Calculations on CaSrO<sub>4</sub> (I422, No. 97) (+3% [001] uniaxial strain) with optB86b-vdW yield a strain-induced change in total energy of 7.087 meV atom⁻¹ and a tension-positive uniaxial stress of 6.405 GPa.
Calculations on PbBiO<sub>2</sub>Cl (Cmcm, No. 63) (-3% biaxial (100) strain at constant perpendicular cell length) with DFT-PBEsol yield a strain-induced change in total energy of 17.25 meV atom⁻¹ and a mean in-plane stress σ<sub>∥</sub> (positive = tensile) of -4.896 GPa.
With MACE-MPA-0+D3(BJ) (machine-learned potential), we obtain for dialuminum trisulfide (Al<sub>2</sub>S<sub>3</sub>) (Cc, No. 9) (biaxial ε<sub>∥</sub> = -4.5%, (001) plane) a strain-induced change in total energy of 32.58 meV atom⁻¹ and a mean in-plane stress σ<sub>∥</sub> (positive = tensile) of -6.007 GPa.
With DFT-PBEsol, we obtain for HfZr2TiO8 (P2) (+2.25% shear strain between [010] and [001]) a strain-induced change in total energy of 0.935 meV atom⁻¹ and a shear stress of 0.990 GPa.
With DFT-PBE, we obtain for Y<sub>2</sub>Sc<sub>2</sub>InN<sub>5</sub> (I4/mmm, No. 139) (biaxial ε<sub>∥</sub> = +1%, (001) plane) a strain-induced change in total energy of 2.631 meV atom⁻¹ and a mean in-plane stress σ<sub>∥</sub> (positive = tensile) of 3.260 GPa.
Calculations on alpha-quartz silicon(IV) oxide (+3% [1-100] uniaxial strain) with DFT (r2SCAN) yield a strain-induced change in total energy of 2.641 meV atom⁻¹ and a tension-positive uniaxial stress of 2.261 GPa.
Calculations on HfZrS<sub>4</sub> (P-3m1, No. 164) (-1.6% [1-100] uniaxial strain) with PET-OMat-S+D3(BJ) (machine-learned potential) yield a strain-induced change in total energy of 2.090 meV atom⁻¹ and a tension-positive uniaxial stress of -1.989 GPa.
Calculations on zinc blende aluminium nitride (under uniaxial strain of +2.4% in the [111] direction, other dimensions fixed) with MEAM (force field) yield a strain-induced change in total energy of 6.675 meV atom⁻¹ and a tension-positive uniaxial stress of 8.426 GPa.
With MACE-MPA-0 (machine-learned potential), we obtain for LiH (Fm-3m) (-2.4% biaxial strain in the (111) plane) a strain-induced change in total energy of 3.699 meV atom⁻¹ and a mean in-plane stress σ<sub>∥</sub> (positive = tensile) of -3.342 GPa.
Calculations on Si3Ge3N8 (Pm) (+1% biaxial strain in the (001) plane, other dimensions held) with CHGNet 0.3.0 (machine-learned potential) yield a strain-induced change in total energy of 2.854 meV atom⁻¹ and a mean in-plane stress σ<sub>∥</sub> (positive = tensile) of 3.888 GPa.
With PET-OMat-S (machine-learned potential), we obtain for NaCaAsO<sub>4</sub> (Pnma, No. 62) (biaxial ε<sub>∥</sub> = +1.5%, (001) plane) a strain-induced change in total energy of 2.335 meV atom⁻¹ and a mean in-plane stress σ<sub>∥</sub> (positive = tensile) of 1.625 GPa.
With PET-MAD-S 1.6 (machine-learned potential), we obtain for Al<sub>5</sub>C<sub>3</sub>N (P6<sub>3</sub>/mmc, No. 194) (-2% [0001] uniaxial strain) a strain-induced change in total energy of 4.550 meV atom⁻¹ and a tension-positive uniaxial stress of -6.540 GPa.
Calculations on LaYAl<sub>2</sub>O<sub>6</sub> (I-42m, No. 121) (biaxial ε<sub>∥</sub> = -1.2%, (001) plane) with DFT-PBEsol yield a strain-induced change in total energy of 3.531 meV atom⁻¹ and a mean in-plane stress σ<sub>∥</sub> (positive = tensile) of -4.479 GPa.
Calculations on wurtzite InN (P63mc) (+3% biaxial strain in the (0001) plane, other dimensions held) with DFT-PBE yield a strain-induced change in total energy of 23.51 meV atom⁻¹ and a mean in-plane stress σ<sub>∥</sub> (positive = tensile) of 7.651 GPa.
With DFT-PBE, we obtain for YSc<sub>3</sub>In<sub>3</sub>N<sub>7</sub> (I4mm, No. 107) (+5.4% [110]/[001] shear strain) a strain-induced change in total energy of 14.68 meV atom⁻¹ and a shear stress of 6.877 GPa.
With EDIP (force field), we obtain for hexagonal diamond elemental silicon (biaxial ε<sub>∥</sub> = +3%, (0001) plane) a strain-induced change in total energy of 24.15 meV atom⁻¹ and a mean in-plane stress σ<sub>∥</sub> (positive = tensile) of 6.258 GPa.
Calculations on In<sub>3</sub>AlN<sub>4</sub> (Pm, No. 6) (biaxial ε<sub>∥</sub> = -1.5%, (001) plane) with GFN1-xTB (tight binding) yield a strain-induced change in total energy of 3.289 meV atom⁻¹ and a mean in-plane stress σ<sub>∥</sub> (positive = tensile) of -2.096 GPa.
Calculations on Si2GeSn (P3m1) (+2% biaxial strain in the (0001) plane, other dimensions held) with GFN1-xTB (tight binding) yield a strain-induced change in total energy of 8.956 meV atom⁻¹ and a mean in-plane stress σ<sub>∥</sub> (positive = tensile) of 2.685 GPa.
Calculations on RuIr2NbO8 (Cmm2) (-1% biaxial strain in the (001) plane) with SevenNet-l3i5 (machine-learned potential) yield a strain-induced change in total energy of 1.778 meV atom⁻¹ and a mean in-plane stress σ<sub>∥</sub> (positive = tensile) of -2.599 GPa.
Calculations on ZrTiO4 (Pmmm) (-1% uniaxial strain along [001]) with rigid-ion Morse (force field) yield a strain-induced change in total energy of 1.577 meV atom⁻¹ and a tension-positive uniaxial stress of -4.332 GPa.
Calculations on AlVC<sub>2</sub> (P3m1, No. 156) (biaxial ε<sub>∥</sub> = +2%, (0001) plane) with DFT-PBEsol (remark: doubtful) yield a strain-induced change in total energy of 11.71 meV atom⁻¹.
Calculations on hexagonal lanthanum trichloride (+3.6% biaxial (0001) strain at constant perpendicular cell length) with MACE-MPA-0 (machine-learned potential) yield a strain-induced change in total energy of 11.91 meV atom⁻¹ and a mean in-plane stress σ<sub>∥</sub> (positive = tensile) of 1.667 GPa.
Calculations on CoNiSi<sub>2</sub> (Pmn2<sub>1</sub>, No. 31) (biaxial ε<sub>∥</sub> = -1.5%, (100) plane) with GFN1-xTB (tight binding) yield a strain-induced change in total energy of 3.330 meV atom⁻¹ and a mean in-plane stress σ<sub>∥</sub> (positive = tensile) of -2.328 GPa.
Calculations on α-caesium chloride (+1.5% biaxial (001) strain at constant perpendicular cell length) with DFT-PBE yield a strain-induced change in total energy of 1.535 meV atom⁻¹ and a mean in-plane stress σ<sub>∥</sub> (positive = tensile) of 0.534 GPa.